Calculated properties

When rhombohedral Al2Mg3O6 (space group R3m) is calculated with PBEsol (remark: without LO-TO splitting), the ω_max(Γ) is 738 cm^-1.

We ran PBEsol on Pb3MgSe2Te2 (space group R3m) (+2% biaxial strain in the (10-10) plane) (remark: without LO-TO splitting) and found that its ω_max(Γ) is 210 cm^-1.

When orthorhombic Cu2Si (space group Immm) is calculated with PBEsol (remark: without LO-TO splitting), the ω_max(Γ) is 294 cm^-1.

We ran r2SCAN on orthorhombic Ni2V (space group Cmcm) (remark: without LO-TO splitting) and found that its ω_max(Γ) is 287 cm^-1.

We ran r2SCAN+D3(BJ) on monoclinic BiIn2SbS2 (space group Cm) (-1% uniaxial strain parallel to [010]) (remark: without LO-TO splitting) and found that its ω_max(Γ) is 277 cm^-1.

We ran HISS on tetragonal AuCuCa2O4 (space group P4/mmm) (remark: without LO-TO splitting) and found that its ω_max(Γ) is 853 cm^-1.

When rhombohedral IrLa2Te (space group R-3m) is calculated with PBEsol (remark: without LO-TO splitting), the ω_max(Γ) is 150 cm^-1.

We ran PBEsol on cubic LiNaSeO4 (space group F-43m) (remark: without LO-TO splitting) and found that its ω_max(Γ) is 911 cm^-1.

When TaNbO2Br4I2 (space group Cm) is calculated with r2SCAN+D3(BJ) (remark: without LO-TO splitting), the ω_max(Γ) is 413 cm^-1.

We ran PBEsol on tetragonal InHfSc2C (space group P4/mmm) (+1% uniaxial strain parallel to [110]) (remark: without LO-TO splitting) and found that its ω_max(Γ) is 556 cm^-1.

When monoclinic Bi6La3SbAs2 (space group C2/m) ((010) plane strained biaxially by -0.5%) is calculated with PET-OMat-S (machine-learned potential) (remark: doubtful: it relaxed to a cell whose proportions differ from the given one's by over 8%; without LO-TO splitting), the ω_max(Γ) is 138 cm^-1.

When YNiHgGe2 (space group I-4m2) (on the lattice of YNiHgSi2) is calculated with HSE06 (remark: without LO-TO splitting), the ω_max(Γ) is 328 cm^-1.

When orthorhombic CuTa5 (space group Cmmm) is calculated with HISS (remark: without LO-TO splitting), the ω_max(Γ) is 199 cm^-1.

When Sn2Hg3Se2Te3 (space group R3m) is calculated with PET-OMat-S (machine-learned potential) (remark: without LO-TO splitting), the ω_max(Γ) is 141 cm^-1.

We ran PET-OMat-S (machine-learned potential) on monoclinic Ni3CoLa4Ca2 (space group Cm) ((001) plane strained biaxially by -1%) (remark: without LO-TO splitting) and found that its ω_max(Γ) is 167 cm^-1.

We ran rev-vdW-DF2 on hexagonal platinum dioxide (PtO2) (space group P63mc) ((0001) plane strained biaxially by -1%) (remark: without LO-TO splitting) and found that its ω_max(Γ) is 587 cm^-1. When unstrained PtO2 (α, P-3m1) is measured, the highest zone-centre phonon is 560 cm⁻¹ (Eg, highest of Raman-active modes only, Raman scattering).

When tetragonal Zr2N (space group P42/mnm) is calculated with PBEsol (remark: without LO-TO splitting), the ω_max(Γ) is 554 cm^-1.

We ran PBEsol on monoclinic GaInSSe2 (space group Cc) (remark: without LO-TO splitting) and found that its ω_max(Γ) is 370 cm^-1.

We ran PBEsol on rhombohedral ordered HgS0.8Te0.2 (space group R3m) (remark: without LO-TO splitting) and found that its ω_max(Γ) is 277 cm^-1.

When trigonal ordered In0.5Al0.5P0.25As0.75 (space group P3m1) is calculated with PBEsol (remark: without LO-TO splitting), the ω_max(Γ) is 412 cm^-1.

We ran HSE06 on Ga2MoWO8F2 (space group P-4m2) (+1.6% uniaxial strain along [100], other dimensions held) (remark: without LO-TO splitting) and found that its ω_max(Γ) is 1037 cm^-1.

We ran r2SCAN on orthorhombic Ag4CaP2 (space group Cmmm) (remark: without LO-TO splitting) and found that its ω_max(Γ) is 395 cm^-1.

We ran r2SCAN on Ga2Te5 (space group I4/m) (+0.75% uniaxial strain along [100]) (remark: without LO-TO splitting) and found that its ω_max(Γ) is 233 cm^-1.

When monoclinic InGaBAlP4 (space group Pm) is calculated with GFN1-xTB (tight binding) (remark: without LO-TO splitting), the ω_max(Γ) is 531 cm^-1.